Calculated properties

Compound  Case  Functional  Remark  Result
bare TiN(100)  bis(cyclopentadienyl)dihydridomolybdenum adsorbed on a full inhibitor layer of acetic acid (bound by AcOH → C2H3O2* + ½ H2; 5.6 per nm²), less one molecule per cell,, 1.78 nm² cell, gas at 10 Pa  transition-state theory on rev-vdW-DF2//r2SCAN+rVV10  not checked against measurements; with estimated vibrations  log10 of the equilibrium fractional coverage by the intact molecule, ignoring reactions (250 °C) -4.3
4H-SiC  C vacancy (V_C), on the quasi-cubic site of C, net spin 0 μB at charge +2 and 1 μB at charge +1  HSE06 hybrid DFT  such values missed their lab check  emission width at 0 K (hole capture at charge +1) 0.43 eV